Simulation summary

According to DD-RSH-CAM, a Cr-on-Zn substitution (CrZn) in ordered Mg₀.₂₅Zn₀.₇₅Se (No. 215) (an ordered alloy) has a nearest-neighbour distance dNN of Cr (neighbour: Se), charge +1 of 2.44 Å, a chromium displacement from the lattice site in the +1 charge state of 0.11 Å, a nearest-neighbour distance dNN of Cr (neighbour: Se), charge 0 of 2.55 Å, a chromium displacement from the lattice site in the 0 charge state of 0.01 Å, a nearest-neighbour distance dNN of Cr (neighbour: Se), charge -1 of 2.58 Å and a chromium displacement from the lattice site in the -1 charge state of 0.02 Å.